First-principles data

Formula & Space group & Case & Theory & Work function [eV] \\
\hline
BaZnIn₄ (110) surface & Cmcm, #63 & 4.5 Å thick film & DFT-r2SCAN & 3.35 \\